Calculated properties

hybrid DFT (HSE06) gives AuK5I2Br2 (space group Cm) (remark: doubtful: it includes the strain energy of another functional's geometry) an energy of mixing ΔE_mix (reference states: K5AuI4 and K5AuBr4, both in space group C2/m) of 4.795 meV atom⁻¹.